{"compound": "breakdown of Al(CH2CHCH2)Cl already adsorbed on Al/Rh-terminated RhAl(110) into AlCl* and CH2CHCH2*", "method": "harmonic transition-state theory on rev-vdW-DF2", "remark": "this method missed its lab check on barriers", "log10 k_fwd (s⁻¹) at 200 °C": 9.7, "log10 k_fwd (s⁻¹) at 300 °C": 10.1, "log10 k_fwd (s⁻¹) at 400 °C": 10.4, "log10 of the site-normalized backward rate constant in s⁻¹ at unit coverages, 300 °C": 7.3}